First-principles data

* Ni2Rh7 (P-31m): r2SCAN ⟨q_Bader⟩(Ni) 0.25 e, ⟨q_Bader⟩(Rh) -0.07 e
* cesium tetrabromocuprate (Cs2CuBr4) (P4/mmm): r2SCAN+rVV10 shifted to the HSE06 gap refractive index extrapolated to infinite wavelength 1.73, optical dielectric constant 3.00, optical constant n at 589 nm 1.91, static electronic birefringence 0.198, refractive-index anisotropy at 589 nm 0.429, direct optical absorption onset E_onset at 1 μm⁻¹ 2.32 eV
* HfRh3Si2 (C2/m): r2SCAN DOS at the Fermi level (SOC included) 0.48 per eV per atom, cohesive energy per atom with spin-orbit coupling (SOC) 6.10 eV atom⁻¹
* Tl3Cu3V2S8 (C2): HSE06 calculated minimum direct band gap 2.18 eV, calculated SOC-corrected band gap 1.93 eV, calculated min. direct gap (incl. SOC) 2.14 eV
* La2Rh3Al9 (Cmcm): r2SCAN volume-specific absorption cross-section σ_abs/V of a small sphere in H₂O (400–700 nm) 10 μm²/μm³, volume-specific absorption cross-section σ_abs/V of a small sphere in H₂O (700–1350 nm) 4.4 μm²/μm³
* ScZrZn (Cmcm): r2SCAN bare conduction-electron plasma energy Ep 2.93 eV, lowest of the three principal unscreened plasma energies 2.11 eV, lowest volume plasmon energy Ep 14.57 eV, plasmonic quality factor −ε1/ε2 at 633 nm 0.39, solar absorptance αs (opaque) 37 %, visible light transmittance of a 10 nm film 27 %
* Rh2PdPt3 (P4/mmm): r2SCAN DOS at the Fermi level (SOC included) 1.54 per eV per atom
* La2In3 (Fdd2): r2SCAN Drude plasma energy ħΩ_p 2.07 eV, r.m.s. Fermi speed 2.44 ×10⁵ m/s, figure of merit ρ0λ 30.6 ×10⁻¹⁶ Ω m², min. plasma freq. 1.51 eV, largest principal plasma frequency 2.34 eV, ρλ along the most favorable axis 25.1 ×10⁻¹⁶ Ω m²
* cesium hexachlorotungstate(V) (CsWCl6) (R-3): r2SCAN+U+rVV10 calculated minimum direct band gap 1.50 eV, calculated SOC-corrected band gap 1.29 eV
* Y3Mg3RhCuGa (P-6): r2SCAN color coordinate L* 83, color coordinate a* -4, color parameter b* 3, colour coordinate C* (CIELAB) 5
* BaInGa2Ge (Imm2): r2SCAN ε2^inter(0.5 eV) 39, ε2^inter(0.75 eV) 44, ε2^inter(1 eV) 28, ε2^inter(1.25 eV) 25, ε2^inter(1.5 eV) 26, ε2^inter(2 eV) 28
* Mn3O2F4 (C2/m): r2SCAN+U shifted to the HSE06 gap index of refraction along b at a wavelength of 589 nm 1.70, real part of the refractive index at 589 nm with the electric field 40° off the a axis 2.29, principal refractive index at 589 nm (axis inclined 20° to c) 2.66
* C10H10N4 (P-1): r2SCAN+rVV10 11 component of the elastic stiffness tensor in Voigt notation 16.2 GPa, 12 component of the elastic stiffness tensor in Voigt notation 10.7 GPa, 13 component of the elastic stiffness tensor in Voigt notation 6.8 GPa, 22 component of the elastic stiffness tensor in Voigt notation 17.8 GPa, 23 component of the elastic stiffness tensor in Voigt notation 14.6 GPa, 33 component of the elastic stiffness tensor in Voigt notation 34.4 GPa
* Na8CeSi6O18 (R-3m): r2SCAN O 2p electron count per atom (filled states) 5.1, occupied O 2p band center relative to the valence band maximum -2.16 eV
* Ta2Rh5Ge (Pbam): r2SCAN NN Rh–Ge separation 2.52 angstrom, NN Ta–Rh separation 2.67 angstrom
* SrRh6GeAs3 (P-6m2): r2SCAN color coordinate L* 77, color coordinate a* 0.00, color parameter b* -2, colour coordinate C* (CIELAB) 2
* MgIn2Sn (P4/mmm): r2SCAN DOS at the Fermi level (SOC included) 0.46 per eV per atom
* KNa2POS3 (Cm): r2SCAN electron effective mass 1.60 m₀
* LaScNi2Ge2 (P-3m1): r2SCAN reflectance at a wavelength of 450 nm 44 %, reflectance at a wavelength of 550 nm 41 %, reflectance at a wavelength of 633 nm 43 %, reflectance at a wavelength of 650 nm 44 %
* HfZr2C3 (C2/m): r2SCAN reflectance at a wavelength of 450 nm 39 %, reflectance at a wavelength of 550 nm 43 %, reflectance at a wavelength of 633 nm 46 %, reflectance at a wavelength of 650 nm 46 %
* La3Pd8Ag (R3m): r2SCAN shortest Pd–Pd distance 2.70 angstrom, NN La–Pd separation 3.03 angstrom, NN Pd–Ag separation 3.05 angstrom
* Cu2MnSnTeSe3 (Cm): r2SCAN+rVV10 44 component of the elastic stiffness tensor in Voigt notation 27.6 GPa, 55 component of the elastic stiffness tensor in Voigt notation 28.3 GPa, 66 component of the elastic stiffness tensor in Voigt notation 11.4 GPa, 15 component of the elastic stiffness tensor in Voigt notation 0.9 GPa, 25 component of the elastic stiffness tensor in Voigt notation 0.7 GPa, 35 component of the elastic stiffness tensor in Voigt notation 1.3 GPa
* Mo2AlSi3 (P1): r2SCAN electronic DOS at the Fermi energy 0.32 per eV per atom
* BaCa2Bi2O7 (I4/mmm): r2SCAN Ba-5d N(EF) per eV per Ba atom 0.003, Ca-3d N(EF) per eV per Ca atom 0.014, Bi-6s N(EF) per eV per Bi atom 0.23, Bi-6p N(EF) per eV per Bi atom 0.051, O-2p N(EF) per eV per O atom 0.16